Simulation summary

Pn-3m Cu2O(111) on P63/mmc MoSe2(0001); r²SCAN+rVV10 with HSE06 band edges; valence band discontinuity ΔEv (positive if higher in the film): 0.0971 eV; conduction band discontinuity ΔEc (positive if higher in the film): 0.648 eV
B3 AlSb(110) on top of monoclinic Y2Si2O7(110); r²SCAN+rVV10 with HSE06 band edges; valence band discontinuity ΔEv (positive if higher in the film): 4.13 eV; conduction band discontinuity ΔEc (positive if higher in the film): -0.937 eV
cubic CaS(100) on top of cubic PtP2(100); r²SCAN+rVV10 with HSE06 band edges; valence band discontinuity ΔEv (positive if higher in the film): -0.493 eV; conduction band discontinuity ΔEc (positive if higher in the film): 1.15 eV
columbite-type CaNb2O6(010) on top of cubic ZnS(110); r²SCAN+rVV10 with HSE06 band edges; valence band discontinuity ΔEv (positive if higher in the film): -2.45 eV; conduction band discontinuity ΔEc (positive if higher in the film): -0.567 eV
R-3m RbLaO2(0001) on Fm-3m AgCl(100), fit 4; r²SCAN+rVV10 with HSE06 band edges; valence band discontinuity ΔEv (positive if higher in the film): 1.54 eV; conduction band discontinuity ΔEc (positive if higher in the film): 3.92 eV
vacancy-ordered double perovskite Cs2ZrCl6(111) on top of trigonal SrMg2As2(0001); r²SCAN+rVV10 with HSE06 band edges; valence band discontinuity ΔEv (positive if higher in the film): -4.41 eV; conduction band discontinuity ΔEc (positive if higher in the film): -1.34 eV
hexagonal Al5C3N(0001) on top of rhombohedral ZnTiO3(0001); r²SCAN+rVV10 with HSE06 band edges; valence band discontinuity ΔEv (positive if higher in the film): 2.33 eV; conduction band discontinuity ΔEc (positive if higher in the film): -0.129 eV
tetragonal Sr2ZnN2(001) on top of cubic MgAl2O4(100); r²SCAN+rVV10 with HSE06 band edges; valence band discontinuity ΔEv (positive if higher in the film): 3.57 eV; conduction band discontinuity ΔEc (positive if higher in the film): -2.08 eV
trigonal Sm2O2Se(01-11) on top of tetragonal CuGaS2(101); r²SCAN+rVV10 with HSE06 band edges (remark: 4f levels left out); valence band discontinuity ΔEv (positive if higher in the film): -0.100 eV; conduction band discontinuity ΔEc (positive if higher in the film): 0.688 eV
Ia-3 Y2O3(110) on Pnma YAlO3(100), fit 2; r²SCAN+rVV10 with HSE06 band edges; valence band discontinuity ΔEv (positive if higher in the film): 0.584 eV; conduction band discontinuity ΔEc (positive if higher in the film): -1.09 eV
cubic Cs2PtCl6(100) on top of tetragonal AgInSe2(110), lattice match 2; r²SCAN+rVV10 with HSE06 band edges; valence band discontinuity ΔEv (positive if higher in the film): -1.59 eV; conduction band discontinuity ΔEc (positive if higher in the film): 0.678 eV
scheelite HfGeO4(001) on top of wurtz-stannite AgCd2GaS4(100); r²SCAN+rVV10 with HSE06 band edges; valence band discontinuity ΔEv (positive if higher in the film): -2.32 eV; conduction band discontinuity ΔEc (positive if higher in the film): 1.69 eV
I-42d CuGaS2(101) on Pm-3m SrTiO3(110); r²SCAN+rVV10 with HSE06 band edges; valence band discontinuity ΔEv (positive if higher in the film): 1.90 eV; conduction band discontinuity ΔEc (positive if higher in the film): 0.749 eV
orthorhombic Bi2O2S(021) on top of InSe(0001) (P63/mmc); r²SCAN+rVV10 with HSE06 band edges; valence band discontinuity ΔEv (positive if higher in the film): 0.402 eV; conduction band discontinuity ΔEc (positive if higher in the film): 0.616 eV
tetragonal MgF2(100) on top of cubic Mg3NF3(100); r²SCAN+rVV10 with HSE06 band edges; valence band discontinuity ΔEv (positive if higher in the film): -3.66 eV; conduction band discontinuity ΔEc (positive if higher in the film): 0.487 eV
tetragonal CsAuCl3(001) on top of cubic Cu3VS4(100); r²SCAN+rVV10 with HSE06 band edges; valence band discontinuity ΔEv (positive if higher in the film): -0.149 eV; conduction band discontinuity ΔEc (positive if higher in the film): -1.31 eV
cubic Ge(111) on top of t-ZrO2(100), lattice match 2; r²SCAN+rVV10 with HSE06 band edges; valence band discontinuity ΔEv (positive if higher in the film): 4.00 eV; conduction band discontinuity ΔEc (positive if higher in the film): -1.02 eV [experiment: the interface of Ge with ZrO2: valence band offset 3.36 eV (Ge's edge is the higher, PLD film, XPS), conduction band offset 1.79 eV (ZrO2's edge is the higher, film, oxide grown by PLD, XPS)]
α-Bi2Ti4O11(100) on top of matlockite-type CaHBr(001); r²SCAN+rVV10 with HSE06 band edges; valence band discontinuity ΔEv (positive if higher in the film): 0.660 eV; conduction band discontinuity ΔEc (positive if higher in the film): -0.937 eV
t-HfO2(001) on top of cubic GaP(100); r²SCAN+rVV10 with HSE06 band edges; valence band discontinuity ΔEv (positive if higher in the film): -3.58 eV; conduction band discontinuity ΔEc (positive if higher in the film): 0.511 eV
monoclinic HfO2(10-1) on top of cubic AgBr(110); r²SCAN+rVV10 with HSE06 band edges; valence band discontinuity ΔEv (positive if higher in the film): -1.55 eV; conduction band discontinuity ΔEc (positive if higher in the film): 2.17 eV
monoclinic LuTaO4(010) on top of cubic Si(111); r²SCAN+rVV10 with HSE06 band edges; valence band discontinuity ΔEv (positive if higher in the film): -3.74 eV; conduction band discontinuity ΔEc (positive if higher in the film): 0.850 eV
cubic Mg2Ge(110) on top of orthorhombic Ag2SiO3(010), lattice match 2; r²SCAN+rVV10 with HSE06 band edges; valence band discontinuity ΔEv (positive if higher in the film): 1.46 eV; conduction band discontinuity ΔEc (positive if higher in the film): -0.141 eV
orthorhombic Zn2SnO4(100) [spinel (110)] on top of trigonal BaMg2P2(10-11); r²SCAN+rVV10 with HSE06 band edges; valence band discontinuity ΔEv (positive if higher in the film): -2.29 eV; conduction band discontinuity ΔEc (positive if higher in the film): -1.23 eV
orthorhombic Ge2ON2(110) on top of cubic AlP(110); r²SCAN+rVV10 with HSE06 band edges; valence band discontinuity ΔEv (positive if higher in the film): -1.69 eV; conduction band discontinuity ΔEc (positive if higher in the film): 0.499 eV
P63/mmc LaSeF(10-14) on P4mm BaTiO3(100), fit 4; r²SCAN+rVV10 with HSE06 band edges; valence band discontinuity ΔEv (positive if higher in the film): 1.62 eV; conduction band discontinuity ΔEc (positive if higher in the film): 0.780 eV
hexagonal InGaO3(0001) on top of cubic BAs(111)A, lattice match 2; r²SCAN+rVV10 with HSE06 band edges; valence band discontinuity ΔEv (positive if higher in the film): -3.05 eV; conduction band discontinuity ΔEc (positive if higher in the film): -1.51 eV
rhombohedral MoS2(0001) on top of cubic GaN(111)A; r²SCAN+rVV10 with HSE06 band edges; valence band discontinuity ΔEv (positive if higher in the film): 2.02 eV; conduction band discontinuity ΔEc (positive if higher in the film): 0.423 eV
orthorhombic Bi2S3(100) on top of hexagonal PbI2(0001) [4H polytype]; r²SCAN+rVV10 with HSE06 band edges; valence band discontinuity ΔEv (positive if higher in the film): 0.466 eV; conduction band discontinuity ΔEc (positive if higher in the film): -0.107 eV
tetragonal Ba2HfS4(110) on top of hexagonal WSe2(0001); r²SCAN+rVV10 with HSE06 band edges; valence band discontinuity ΔEv (positive if higher in the film): -1.08 eV; conduction band discontinuity ΔEc (positive if higher in the film): -0.874 eV
cubic GaP(110) on top of rhombohedral BiFeO3(11-20); r²SCAN+rVV10 with HSE06 band edges; valence band discontinuity ΔEv (positive if higher in the film): 1.74 eV; conduction band discontinuity ΔEc (positive if higher in the film): 0.572 eV
orthorhombic perovskite NaMgF3(010) on top of kesterite-type Cu2ZnSnS4(001), lattice match 4; r²SCAN+rVV10 with HSE06 band edges; valence band discontinuity ΔEv (positive if higher in the film): -4.65 eV; conduction band discontinuity ΔEc (positive if higher in the film): 3.63 eV
rhombohedral La2GeI2(0001) on top of hexagonal ZnS(0001)A [4H polytype]; r²SCAN+rVV10 with HSE06 band edges; valence band discontinuity ΔEv (positive if higher in the film): 2.16 eV; conduction band discontinuity ΔEc (positive if higher in the film): -0.644 eV